Simulation summary

Within GGA-PBE, La1 O3 Y1 in P3m1 is found to have an E_form of -3.39 eV per atom.

F12 Ge1 K2 W1 in Cmmm was studied in LDA, where its E_form equals -2.89 eV per atom.

GaB4P5 in Cm was studied in LAK (remark: doubtful: it includes the strain energy of another functional's geometry), where its E_form equals -0.35 eV per atom.

Li4Pt2AgAl in R-3m was studied in MACE-MPA-0 (machine-learned potential), where its E_form equals -0.46 eV per atom.

K2LiVS4 in Fddd was studied in GGA-PBEsol, where its E_form equals -1.17 eV per atom.

Within MACE-MPA-0 (machine-learned potential), Ti2PdNiSi4 in Pm (remark: doubtful: it relaxed to a cell whose proportions differ from the given one's by over 8%) is found to have an E_form of -0.42 eV per atom.

SbNbO4 in Cmmm was studied in SevenNet-0 (machine-learned potential), where its E_form equals -1.92 eV per atom.

Within rev-vdW-DF2, Ga1 Ge1 Sc3 in Pm-3m is found to have an E_form of -0.16 eV per atom.

P1 Ti1 in P-6m2 was studied in LDA, where its E_form equals -1.10 eV per atom. Measurements on P1 Ti1 (P63/mmc) find a formation enthalpy of -282.8 kJ/mol, or -1.466 eV/atom (298 K).

Within LDA, Al1 O4 Ta1 in P-4m2 is found to have an E_form of -3.17 eV per atom.

Within PET-OMat-S (machine-learned potential), Co4 Mo1 Ti1 in F-43m is found to have an E_form of -0.12 eV per atom.

Within rev-vdW-DF2, Mo2 S10 Sn3 in C2/m is found to have an E_form of -0.61 eV per atom.